Calculated properties

formula, system, theory, remark, result
a shorted capacitor of tetragonal (P42/nmc) ZrO2 (100) between Si-ended CoSi2(001) electrodes, "8 cation planes thick, clamped to the polar phase's lattice, pseudocubic indices, fourfold axis in the plane along the polar phase's long axis, fluorite-type CoSi2 strained to fit the film, abrupt single-domain model", r2SCAN+rVV10, not checked against measurements; the film's middle turned polar, out-of-plane E-field magnitude inside the film 0.1 MV/cm
a shorted capacitor of polar (Pca21) Hf0.5Zr0.5O2 (001) between Mo(110) electrodes, "8 cation planes thick, ordered alloy, bcc Mo strained to fit the film, abrupt single-domain model, polarization counted from cubic fluorite, with La in place of all the outermost cations and 1/2 O removed for each outermost cation at its top interface, polarized away from the top interface", r2SCAN+rVV10, not checked against measurements, normal component of the electric field within the film (negative if directed against the polarisation) -4.5 MV/cm
short-circuited NbN(111)/wz-Al₀.₆₇Sc₀.₃₃N(0001)/NbN(111) heterostructure with each electrode terminated by its Nb plane, "8 cation planes thick, ordered alloy with zigzag chains of the rarer cation, rock-salt NbN strained to fit the film, abrupt single-domain model", PBEsol on r2SCAN+rVV10 geometries, not checked against measurements; the electrode is strained by up to 5.0%; a band edge may be pinned at the Fermi level, normal component of the electric field within the film (negative if directed against the polarisation) -3.4 MV/cm
"shorted FeCAP made of (001)-oriented Pca21 ZrO₂ and (111)-oriented, nitrogen-terminated VN electrodes", "8 cation planes thick, rock-salt VN strained to fit the film, abrupt single-domain model, polarization counted from cubic fluorite", LDA on r2SCAN+rVV10 geometries, not checked against measurements; the electrode is strained by up to 5.0%; an electrode reconstructed, normal component of the electric field within the film (negative if directed against the polarisation) 2.5 MV/cm